First-principles data

With r²SCAN+rVV10, we obtain for tetragonal Ga2Te5(121) with a cubic CdSe(100) overlayer a work of separation of 0.40 J/m², a shortest distance across of 2.49 Å and an interface dipole of -0.11 eV.
With r²SCAN+rVV10, we obtain for orthorhombic Rb2PtS2(011) with a cubic AlAs(110) overlayer a work of separation of 0.28 J/m², a shortest distance across of 3.37 Å and an interface dipole of 1.43 eV.
With r²SCAN+rVV10, we obtain for Fm-3m PbF2(110) on P4/nmm CaHI(001) a work of separation of 0.19 J/m², a shortest distance across of 3.44 Å and an interface dipole of -0.07 eV.
Calculations on F-43m InAs(110) on Pm-3m RbCaF3(110) with r²SCAN+rVV10 yield a work of separation of 0.78 J/m², a shortest distance across of 2.19 Å and an interface dipole of 1.04 eV.
With r²SCAN+rVV10, we obtain for Au(111) on Al2O3(01−12) (corundum structure) (remark: this method failed a lab check: a work of adhesion's change between two substrates) a work of separation of 0.88 J/m², a work of adhesion (at most twice the metal's surface energy) of 0.88 J/m² and a contact angle of 106 degrees. In experiments on Au on Al2O3, the work of adhesion is 0.265 J/m² (liquid metal, at metal's melting point).
With r²SCAN+rVV10, we obtain for tetragonal CuPN2(100) with a cubic Mg2Ge(111) overlayer a work of separation of 2.67 J/m², a shortest distance across of 2.00 Å and an interface dipole of -1.98 eV.
With r²SCAN+rVV10, we obtain for orthorhombic ZrO2(100) with a cubic MgAu(100) overlayer (remark: this method failed a lab check: work of separation) a work of separation of 1.35 J/m².
With r²SCAN+rVV10, we obtain for SiC(110) (F-43m) with a cubic YB12(110) overlayer (remark: this method failed a lab check: work of separation) a work of separation of 4.15 J/m².